Formula & Space group & System & Functional & Substitution energy [eV] \\
\hline
ClCs2I5Nb & I4mm & Br-on-Cl substitution, site fraction 1/4 & GGA-PBEsol & 0.31 \\